Computed values

1. SrAu4Sn (space group F-43m): r²SCAN interband part of Im ε(ω) at a photon energy of 0.5 eV 78, interband part of Im ε(ω) at a photon energy of 0.75 eV 94, interband part of Im ε(ω) at a photon energy of 1 eV 56, interband part of Im ε(ω) at a photon energy of 1.25 eV 27, interband part of Im ε(ω) at a photon energy of 1.5 eV 19, interband part of Im ε(ω) at a photon energy of 2 eV 29
2. Zr2NiN (space group Cmcm): r²SCAN interband part of Im ε(ω) at a photon energy of 0.5 eV 66, interband part of Im ε(ω) at a photon energy of 0.75 eV 34, interband part of Im ε(ω) at a photon energy of 1 eV 25, interband part of Im ε(ω) at a photon energy of 1.25 eV 21, interband part of Im ε(ω) at a photon energy of 1.5 eV 21, interband part of Im ε(ω) at a photon energy of 2 eV 18
3. Fe2Rh4ZnGa (space group P4/mmm): r²SCAN interband part of Im ε(ω) at a photon energy of 0.5 eV 6.6, interband part of Im ε(ω) at a photon energy of 0.75 eV 11, interband part of Im ε(ω) at a photon energy of 1 eV 16, interband part of Im ε(ω) at a photon energy of 1.25 eV 24, interband part of Im ε(ω) at a photon energy of 1.5 eV 34, interband part of Im ε(ω) at a photon energy of 2 eV 32
4. Sc3Rh3Ga8 (space group Immm): r²SCAN interband part of Im ε(ω) at a photon energy of 0.5 eV 67, interband part of Im ε(ω) at a photon energy of 0.75 eV 50, interband part of Im ε(ω) at a photon energy of 1 eV 38, interband part of Im ε(ω) at a photon energy of 1.25 eV 24, interband part of Im ε(ω) at a photon energy of 1.5 eV 25, interband part of Im ε(ω) at a photon energy of 2 eV 21
5. CaAuBi (space group R3m): r2SCAN+rVV10 interband part of Im ε(ω) at a photon energy of 3 eV 15, interband part of Im ε(ω) at a photon energy of 5 eV 6.8
6. Ti2SbSe6 (space group C2/m): r2SCAN+rVV10 interband part of Im ε(ω) at a photon energy of 3 eV 7.0, interband part of Im ε(ω) at a photon energy of 5 eV 12
7. Pd6Ag5Zn (space group Cmmm): r²SCAN interband part of Im ε(ω) at a photon energy of 0.5 eV 14, interband part of Im ε(ω) at a photon energy of 0.75 eV 11, interband part of Im ε(ω) at a photon energy of 1 eV 15, interband part of Im ε(ω) at a photon energy of 1.25 eV 15, interband part of Im ε(ω) at a photon energy of 1.5 eV 16, interband part of Im ε(ω) at a photon energy of 2 eV 17
8. ScCu2Ga (space group P63/mmc): r²SCAN interband part of Im ε(ω) at a photon energy of 0.5 eV 58, interband part of Im ε(ω) at a photon energy of 0.75 eV 42, interband part of Im ε(ω) at a photon energy of 1 eV 23, interband part of Im ε(ω) at a photon energy of 1.25 eV 18, interband part of Im ε(ω) at a photon energy of 1.5 eV 14, interband part of Im ε(ω) at a photon energy of 2 eV 12
9. TmPdZn (space group Pnma): r²SCAN interband part of Im ε(ω) at a photon energy of 0.5 eV 56, interband part of Im ε(ω) at a photon energy of 0.75 eV 45, interband part of Im ε(ω) at a photon energy of 1 eV 39, interband part of Im ε(ω) at a photon energy of 1.25 eV 34, interband part of Im ε(ω) at a photon energy of 1.5 eV 27, interband part of Im ε(ω) at a photon energy of 2 eV 16
10. GdCo3B2 (space group P6/mmm): r²SCAN interband part of Im ε(ω) at a photon energy of 0.5 eV 47, interband part of Im ε(ω) at a photon energy of 0.75 eV 35, interband part of Im ε(ω) at a photon energy of 1 eV 34, interband part of Im ε(ω) at a photon energy of 1.25 eV 30, interband part of Im ε(ω) at a photon energy of 1.5 eV 28, interband part of Im ε(ω) at a photon energy of 2 eV 21
11. La3TaPd12 (space group P4/mmm): r²SCAN interband part of Im ε(ω) at a photon energy of 0.5 eV 43, interband part of Im ε(ω) at a photon energy of 0.75 eV 11, interband part of Im ε(ω) at a photon energy of 1 eV 8.0, interband part of Im ε(ω) at a photon energy of 1.25 eV 14, interband part of Im ε(ω) at a photon energy of 1.5 eV 15, interband part of Im ε(ω) at a photon energy of 2 eV 24
12. Zr2CN (space group R-3m): r²SCAN interband part of Im ε(ω) at a photon energy of 0.5 eV 2.4, interband part of Im ε(ω) at a photon energy of 0.75 eV 2.5, interband part of Im ε(ω) at a photon energy of 1 eV 2.8, interband part of Im ε(ω) at a photon energy of 1.25 eV 1.7, interband part of Im ε(ω) at a photon energy of 1.5 eV 2.8, interband part of Im ε(ω) at a photon energy of 2 eV 2.8
13. orthorhombic perovskite CaRuO3: r²SCAN interband part of Im ε(ω) at a photon energy of 0.5 eV 23, interband part of Im ε(ω) at a photon energy of 0.75 eV 7.0, interband part of Im ε(ω) at a photon energy of 1 eV 3.2, interband part of Im ε(ω) at a photon energy of 1.25 eV 1.3, interband part of Im ε(ω) at a photon energy of 1.5 eV 0.63, interband part of Im ε(ω) at a photon energy of 2 eV 1.5
14. LaMg2Ag2In2 (space group R-3m): r²SCAN interband part of Im ε(ω) at a photon energy of 3 eV 14, interband part of Im ε(ω) at a photon energy of 5 eV 4.3
15. Sr2Mg5Ga3 (space group P-4m2): r²SCAN interband part of Im ε(ω) at a photon energy of 0.5 eV 36, interband part of Im ε(ω) at a photon energy of 0.75 eV 26, interband part of Im ε(ω) at a photon energy of 1 eV 25, interband part of Im ε(ω) at a photon energy of 1.25 eV 16, interband part of Im ε(ω) at a photon energy of 1.5 eV 26, interband part of Im ε(ω) at a photon energy of 2 eV 23
16. V4ReRu (space group P4/mmm): r²SCAN interband part of Im ε(ω) at a photon energy of 3 eV 30, interband part of Im ε(ω) at a photon energy of 5 eV 13
17. BaPdZnIn (space group R3m): r²SCAN interband part of Im ε(ω) at a photon energy of 3 eV 4.2, interband part of Im ε(ω) at a photon energy of 5 eV 4.8
18. Y3Pd20P6 (space group Fm-3m): r²SCAN interband part of Im ε(ω) at a photon energy of 0.5 eV 44, interband part of Im ε(ω) at a photon energy of 0.75 eV 47, interband part of Im ε(ω) at a photon energy of 1 eV 41, interband part of Im ε(ω) at a photon energy of 1.25 eV 26, interband part of Im ε(ω) at a photon energy of 1.5 eV 23, interband part of Im ε(ω) at a photon energy of 2 eV 14
19. LaN2 (space group C2/c): r²SCAN interband part of Im ε(ω) at a photon energy of 3 eV 7.8, interband part of Im ε(ω) at a photon energy of 5 eV 4.1
20. Ni5PdSbTe2 (space group I4mm): r²SCAN interband part of Im ε(ω) at a photon energy of 0.5 eV 55, interband part of Im ε(ω) at a photon energy of 0.75 eV 43, interband part of Im ε(ω) at a photon energy of 1 eV 39, interband part of Im ε(ω) at a photon energy of 1.25 eV 26, interband part of Im ε(ω) at a photon energy of 1.5 eV 25, interband part of Im ε(ω) at a photon energy of 2 eV 11
21. G-phase Ta6Ni16Ge7: r²SCAN interband part of Im ε(ω) at a photon energy of 3 eV 14, interband part of Im ε(ω) at a photon energy of 5 eV 9.0
22. Mg4AuBi (space group Pmc21): r²SCAN interband part of Im ε(ω) at a photon energy of 3 eV 15, interband part of Im ε(ω) at a photon energy of 5 eV 4.2
23. V6CrNi (space group Cmmm): r²SCAN interband part of Im ε(ω) at a photon energy of 3 eV 25, interband part of Im ε(ω) at a photon energy of 5 eV 9.8
24. Ta2IrS6 (space group C2/m): r2SCAN+rVV10 interband part of Im ε(ω) at a photon energy of 0.5 eV 11, interband part of Im ε(ω) at a photon energy of 0.75 eV 8.1, interband part of Im ε(ω) at a photon energy of 1 eV 3.4, interband part of Im ε(ω) at a photon energy of 1.25 eV 5.7, interband part of Im ε(ω) at a photon energy of 1.5 eV 5.7, interband part of Im ε(ω) at a photon energy of 2 eV 5.7